Simulation summary

Within r2SCAN+rVV10, the etch step (*Ge)(*Si)GeCl2 + HCl(g) → (*Si)GeCl3 + *GeH (HCl breaking the Ge-Ge back bond; once the site has reacted with 1 HCl) on (2×1) Si₀.₅Ge₀.₅(100) with one chlorine atom chemisorbed on each atom of the surface dimers (at the Ge that starts bonded to Cl at 2.17, Cl at 2.18, Si at 2.41 and Ge at 2.45 Å, whose 2.45 Å bond breaks, 1.22 nm² cell) (remark: includes the strain of a crowded layer; one random arrangement of the alloy) is found to have a difference in outward supercell dipole between the transition state and the starting surface (TS minus surface) of 0.07 e Å, a partial atomic charge (Hirshfeld) of the reacting Cl in the transition structure of 0.01 e, a partial atomic charge (Hirshfeld) of the reacting H in the transition structure of 0.01 e and a change in surface-normal dipole per cell with products adsorbed vs. the pre-reaction surface (outward positive) of 0.00 e Å.
The etch step CH3Cl(g) → CH3 (on 1 Al and 1 N) + Cl (on 1 Al) (CH3Cl breaking its C-Cl bond) on uncovered AlN (101̄0) crystal face (0.93 nm² slab model) was studied in r2SCAN+rVV10, where its change in surface-normal dipole per cell with products adsorbed vs. the pre-reaction surface (outward positive) equals -0.17 e Å.
Within r2SCAN+rVV10, the etch step (*Ge)2(*GeH)GeF + HF(g) + NH3(g) → (*Ge)(*GeH)GeF2 + *GeH + NH3(g) (HF breaking the Ge-Ge back bond, with NH3 as the proton's relay) on (2×1)-reconstructed Ge(100) surface with each dimer atom capped by a single H (1.28 nm² slab model) (remark: the saddle covers only a later part of the step) is found to have a difference in outward supercell dipole between the transition state and the starting surface (TS minus surface) of 0.14 e Å, a partial atomic charge (Hirshfeld) of the reacting F in the transition structure of -0.24 e and a partial atomic charge (Hirshfeld) of the reacting N in the transition structure of -0.17 e.
The etch step (*O)3SiCl + HF(g) + NH3(g) → (*O)3SiF + HCl(g) + NH3(g) (HF replacing Cl, with NH3 as the proton's relay) on Cl-terminated α-cristobalite SiO₂(101) (4.9 Cl nm⁻²) (1.63 nm² slab model) was studied in r2SCAN+rVV10, where its outward surface dipole change per cell from before to after the step, with any gas-phase product removed equals -0.05 e Å.
Within r2SCAN+rVV10, the etch step (*Si)GeH2F + H2O(g) → *SiH + GeH2F(OH)(g) (H2O breaking the last Ge-Si back bond) on Si(111), with one H on each top Si atom (1.15 nm² cell) is found to have a difference in outward supercell dipole between the transition state and the starting surface (TS minus surface) of 0.29 e Å, a partial atomic charge (Hirshfeld) of the reacting Si in the transition structure of -0.08 e, a partial atomic charge (Hirshfeld) of the reacting Ge in the transition structure of 0.48 e, a partial atomic charge (Hirshfeld) of the reacting O in the transition structure of -0.17 e, a partial atomic charge (Hirshfeld) of the reacting H in the transition structure of 0.06 e and an outward surface dipole change per cell from before to after the step, with any gas-phase product removed of 0.12 e Å.
The etch step (*N)2(*NH)Si(OCH3) + HF(g) → (*N)2SiF(OCH3)···*NH2 (HF adding across the Si-N back bond (to *NH)) on β-phase Si₃N₄ (0001) surface functionalized with NH₂ at 6.0 groups/nm² and NH at 6.0 groups/nm² (1.50 nm² slab model) was studied in r2SCAN+rVV10, where its change in surface-normal dipole per cell with products adsorbed vs. the pre-reaction surface (outward positive) equals -0.10 e Å.
The reaction O-H* + BCl3 → O-BCl2* + HCl (first ligand exchange) on amorphous InGaZnO₄ with 6.9 × 10¹⁴ OH groups/cm² (lateral cell size 1.16 nm²) was studied in r2SCAN+rVV10 (remark: one patch of a glass that a learned potential made; other bonds change too; the saddle covers only part of the step), where its transition-state shift in the cell's outward dipole with respect to the surface before the reaction step equals -0.37 e Å.
Within r2SCAN+rVV10, a neutral P atom on N's site in clean AlN(11-20) (1.07 nm² cell) is found to have a change in the cell's outward dipole (with P in the top atomic layer, from the slab with P in the fifth atomic layer) of -0.15 e Å, a change in the cell's outward dipole (with P in the second atomic layer, from the slab with P in the fifth atomic layer) of 0.03 e Å, a change in the cell's outward dipole (with P in the third atomic layer, from the slab with P in the fifth atomic layer) of -0.05 e Å and a change in the cell's outward dipole (with P in the fourth atomic layer, from the slab with P in the fifth atomic layer) of 0.01 e Å.